crystal & symmetry & theory & magnetic moment [μB per atom] \\
\hline
BeCl2 & Cmce & HSE06+D3 & 0.00 \\